Simulation summary

Cd3 N1 [P-6m2]; LDA (remark: doubtful: it includes the strain energy of another functional's geometry); heat of formation: 0.45 eV per atom